Crystal	Case	Theory	Remark	Activation barrier from the adsorbed reactant [eV]
the reaction Ru(Me-amd)2(CO)2* → Ru(Me-amd)(CO)2* + Me-amd* on Ru(0001) precovered with 1.9 Me-amd per nm²	1.59 nm² cell, Me-amd: N,N'-dimethylacetamidinate	RPBE//rev-vdW-DF2	the reactant is unbound in this method, so this means little	0.55
reaction Hf(NH3)Cp2* → Hf(NH2)Cp2* + H* on Hf/N-terminated HfN(100)	-	r2SCAN+rVV10//rev-vdW-DF2	the same calculation in rev-vdW-DF2 missed its lab check; the barrier may be far too high, as the path may not begin at the reactant's lowest pose; DFT didn't follow the whole path	1.42